Simulation summary

Ti substituting for Hf (site 1 of 3) in Hf5N4 (space group R-3m) (1 in 20) was studied in DFT (r2SCAN), where its substitutional energy equals -0.1 eV.
Within DFT-PBEsol, a (001)-oriented film of Ca8 Mg2 Rh1 (slab thickness of about 13 Å, surface indexed in the ordered cell) is found to have a N(E) within ~0.2 eV of EF of 0.982 states/eV per atom.
Zn substituting for In (site 1 of 6) in In6N3PAs2 (space group P3m1) (1 in 18) was studied in DFT-PBEsol, where its N(E) within ~0.4 eV of EF equals 0.158 states/eV per atom.
A neutral Mg-site vacancy (V_Mg) in a sheet of I6 Mg2 Mn1 (36-atom supercell) was studied in HISS, where its electron affinity χ equals 6.7 eV.
Within DFT-PBEsol, a neutral Ni vacancy (site 2 of 3) in FePt3Ni2 (space group Cmmm) (36-atom cell, from the pure elements) is found to have an E_form of 1.5 eV.
Within DFT-PBEsol, the (112̄0) K1 Sb1 Zn1 surface (space group P6̄m2) (4.5 Å slab) is found to have an IP of 3.3 eV.
Within hybrid DFT (HSE06), Ag2SiO3 (space group Pmmn) (remark: doubtful: it includes the strain energy of another functional's geometry) is found to have a formation energy from the elements of -1.4 eV/atom.
the (110) As1 Rh1 Ti1 surface (space group F4̄3m) (8.2 Å slab) was studied in DFT (LDA), where its electron affinity χ equals 4.3 eV.
Within DFT (LDA), Sn incorporated on the In sublattice (Sn_In) (site 2 of 4) in ordered In₀.₈Al₀.₂P₀.₂Sb₀.₈ (space group Cm) (1 in every 12 substituted) (remark: doubtful: it includes the strain energy of another functional's geometry) is found to have a substitutional energy of 0.7 eV.
the (010) Au1 Mg3 Pd1 surface (space group Cmcm) (7.9 Å slab) was studied in DFT (r2SCAN) (remark: doubtful), where its N(E) within ~0.2 eV of EF equals 0.269 states/eV per atom.
the (112̄0) Ag2 Al2 Co1 surface (space group R3m) (7.0 Å slab) was studied in DFT (r2SCAN), where its N(E) within ~0.2 eV of EF equals 0.387 states/eV per atom, its spin polarization near the Fermi level equals -17.73 % and its highest spin magnetic moment among all atomic sites equals 1.847 μB.
Within r²SCAN+rVV10, Ni3 Ti2 (space group C2/m) is found to have a N(E) within ~0.4 eV of EF of 0.797 states/eV per atom.
Within hybrid DFT (HSE06), the (100) Ag2 Au2 Bi1 Sn1 surface (space group I4mm) (8.3 Å slab) is found to have a work function of 4.2 eV.
N1 O1 P1 (space group Cc) was studied in DD-r²SCANH, where its calculated widest gap in the density of states around EF equals 8.603 eV and its calculated E_gap (HOMO-LUMO) equals 8.603 eV.
Within MS-B86bl, neutral interstitial B (Bᵢ) in Cu1 Si1 Y1 (space group Pmmm) (24-atom host supercell, chemical potentials taken from the elemental phases) (remark: doubtful: it includes the strain energy of another functional's geometry) is found to have an E_form of 1.4 eV.
Within hybrid DFT (HSE06), the (0001) Cu2 Mg4 Ni1 surface (space group R3̄m) (21.0 Å slab) is found to have a N(E) within ~0.2 eV of EF of 0.357 states/eV per atom.
The (100) surface of K2NiF4-type Ca2SiO4 (space group I4/mmm) (5.3 Å film) was studied in r²SCAN+D3(BJ), where its IP equals 4.0 eV.
Cd substituting for Al (6-fold site) in CaY2Cu2Al7 (space group R-3m) (1 in 28) was studied in DFT (LDA) (remark: doubtful: it includes the strain energy of another functional's geometry), where its substitutional energy equals 0.5 eV.
In the lab, Se1 Zn1 (F-43m) shows a band gap of 2.58 eV (298 K, direct). Within HSE12, Se1 Zn1 (space group C222) is found to have a calculated energy band gap of 2.0 eV.
Ir incorporated on the Al sublattice (Ir_Al) in B2 FeAl (1 in every 16 substituted) was studied in hybrid DFT (HSE06) (remark: doubtful: it includes the strain energy of another functional's geometry), where its substitutional energy equals -8.1 eV.
Within r²SCAN+SOC, a neutral Sc-on-Pt antisite in ScPt2Zn (space group I4/mmm) (32-atom cell, from the pure elements) is found to have an E_form of 1.5 eV.
A neutral Ni-on-Fe antisite defect (Ni_Fe) (next to 1 Co, 5 Fe and 2 Ni) in Co2 Fe5 Ni1 (space group Pm) (32-atom supercell) was studied in HSE12s, where its N(E) within ~0.4 eV of EF equals 0.238 states/eV per atom, its spin polarization near the Fermi level equals -9.21 %, its M_tot per cell equals 79.78 μB and its highest spin magnetic moment among all atomic sites equals 3.442 μB.
Within hybrid DFT (HSE06), Ge incorporated on the O sublattice (Ge_O) (4-fold site) in Ca2 Ga2 O5 (space group Ima2) (1 in every 20 substituted) is found to have an a-axis lattice constant of 15.31 angstrom, a b-axis length of 5.513 angstrom, a c lattice constant of 5.423 angstrom, an average distance from the dopant site to its 2 nearest neighbors of 2.351 angstrom and a relative change in mean atomic volume of 5.008 %.
Ir incorporated on the Pd sublattice (Ir_Pd) in B2 PdCu (1 in every 16 substituted) was studied in optB86b-vdW (remark: doubtful: it includes the strain energy of another functional's geometry), where its substitutional energy equals 1.1 eV.